Compound, System, Functional, Remark, ¹⁷O QCC (C_Q) [MHz]
amorphous InGaZnO4 of low density (5.53 g/cm³), "O atom (bonded to 1 In, 1 Ga and 1 Zn; 2.44 Å from the defect) at interstitial H (charge -1; as a hydroxyl; nearest metals In at 2.5 Å, In at 2.7 Å, Zn at 2.7 Å, In at 2.7 Å and In at 2.9 Å)", LAK on r2SCAN geometries, "such values missed their lab check; a learned potential made the glass; metals trap two of the electrons, and in HSE06 such forms are almost never as stable as charge +1; includes a lasting rearrangement of the glass", -4.91